Simulation summary

O vacancy near the interface of HfO2/SiO2 on Si(001) (model 2), depth 3.1 Å into a-HfO2 from the second SiO2–HfO2 interface (interface 3), bonded to 3 Hf
functional: DFT-r2SCAN
remark: one site in one model; one charge is only metastable; not converged with the cell's size; the same calculation in HSE06 missed its lab check
transition level above valence band of Si (+1/0): 0.88 eV

interstitial O near the interface of ZrO2/SiO2 on Si(001), 2.4 Å into the amorphous SiO2 from interface 3, the second interface of SiO2 with ZrO2, bonded to 2 Si at charge 0, bonded to 2 Si at charge -2
functional: HISS
remark: one site in one model; a metastable level in HSE06; the defect moves or rebonds away from this site; not converged with the cell's size; the same calculation in HSE06 missed its lab check
transition level above valence band of Si (0/-1): 0.03 eV